Computed values

- gas-phase dissociative ionization e⁻ + GaMe(NH3) → GaMe⁺ + NH3 + 2 e⁻: ωB97M-V//ωB97X-D3(BJ) (remark: not checked against measurements) thermodynamic threshold energy at 0 K 8.11 eV
- gas-phase DEA reaction AlH2Br + e⁻ → AlHBr⁻ + H: PBE0-D3(BJ)//ωB97X-D3(BJ) (remark: not checked against measurements) thermodynamic threshold energy at 0 K 1.70 eV